Simulation summary

compound & space group & case & method & remark & result \\
\hline
CaF2 & Fm-3m & O on F's site next to interstitial H, charge 0 & DFT (r2SCAN) & - & Bader atomic charge at a single F site (distance to defect centre: 4.6 Å) -0.84 e \\
α-cristobalite SiO$_2$(101) slab with a single-silanol surface coverage of 4.9 per nm² & - & ordered monolayer of the aminosilane C10H16F9NSi (O-H* + R-SiMe2(NMe2) → O-SiMe2R* + HNMe2, R = 1H,1H,2H,2H-perfluorohexyl), molecules packed at 2.45 per nm², 2 to a cell & BEEF-vdW on rev-vdW-DF2 geometries & this kind of calculation missed its lab check; such changes were mostly too negative & work function change upon coating (vacuum level shift, no band bending) 0.18 eV \\
β-Si3N4(0001) with 6.0 NH2 and 6.0 NH per nm² & - & reaction N-SiH(NMe2)2* + NH3 → N-SiH(NH2)(NMe2)* + HNMe2 (co-reactant's ligand exchange; following N-H* + SiH(NMe2)3 → N-SiH(NMe2)2* + HNMe2; the grafted Si is bonded to one NH of the surface), 1.50 nm² cell & transition-state theory on ωB97M-V//r2SCAN+rVV10 & r2SCAN+rVV10 missed its lab check on barriers & log10 of the rate coefficient in s⁻¹ for crossing the barrier out of the adsorbed state at 300 °C -4.1; log10 of the rate coefficient in s⁻¹ for crossing the barrier out of the adsorbed state at 400 °C -1.8 \\
the gas-phase reaction [Ge(OEt)2]2 → 2 Ge(OEt)2 & - & - & CCSD(T)//PBE0-D3(BJ) & not checked against measurements & dissociation enthalpy ΔH at 298 K 107.8 kJ/mol \\